First-principles data

Within r2SCAN+rVV10, Hf0.5Zr0.5O2 in the tetragonal P42/nmc structure with Li replacing 6.25% of the cations, charge-balanced by vacancies on 4.69% of the O sites (fully relaxed Hf15Zr15Li2O61 supercell, one special quasi-random structure) (remark: the tetragonal cell is distorted, and is tetragonal only on average; nearer to cubic than to tetragonal) is found to have an effective coordination of Li atoms of 4.4, an average bond length l_av of Li of 2.067 Å, an effective coordination of Hf atoms of 6.5, an average bond length l_av of Hf of 2.122 Å, an effective coordination of Zr atoms of 6.8 and an average bond length l_av of Zr of 2.153 Å.